First-principles data

Within r2SCAN meta-GGA, cubic ZrFeCoSn in F-43m, no. 216 is found to have a Zr 4d partial density of states at the Fermi level per eV per Zr atom of 0.23, a Fe 3d partial density of states at the Fermi level per eV per Fe atom of 0.47, a Co 3d partial density of states at the Fermi level per eV per Co atom of 0.38, a Sn 5s partial density of states at the Fermi level per eV per Sn atom of 0.009 and a Sn 5p partial density of states at the Fermi level per eV per Sn atom of 0.13.

Within r2SCAN meta-GGA, orthorhombic VCr2 in Cmcm, no. 63 is found to have a theoretical band gap of 0.00 eV.

Within r2SCAN meta-GGA, orthorhombic UTeS in Pnma, no. 62 is found to have a main component Vzz of the EFG tensor at Te of -6.37 ×10²¹ V/m², a Te quadrupolar asymmetry parameter ηQ of 0.18, a main component Vzz of the EFG tensor at S of 0.85 ×10²¹ V/m², a S quadrupolar asymmetry parameter ηQ of 0.16, a magnitude of CQ(S) of 1.43 MHz and a highest S NQR frequency of 0.719 MHz.

orthorhombic Zr4Ru3Cu in Pmmm, no. 47 was studied in r2SCAN meta-GGA (remark: metallic, and in good metals electrons carry most of the heat), where its Pugh's ratio B/G equals 2.71, its P-wave velocity VP equals 5.42 km/s, its shear-wave speed cs equals 2.70 km/s, its mean acoustic wave velocity equals 3.02 km/s, its Debye temperature equals 348 K and its amorphous limit of the lattice thermal conductivity equals 0.90 W/mK.